DFT results

- ClF6O2P (Cmm2): the Bethe-Salpeter equation for an X-ray absorption spectrum (on r²SCAN's bands) O K-edge XANES first-peak cross section (BSE) 3.541 Mb
- alpha-ILiO3: the Bethe-Salpeter equation for an X-ray absorption spectrum (on r²SCAN's bands) O K-edge XANES first-peak cross section (BSE) 3.114 Mb
- ClF6NO2 (Cm): the Bethe-Salpeter equation for an X-ray absorption spectrum (on r²SCAN's bands) O K-edge XANES first-peak cross section (BSE) 3.683 Mb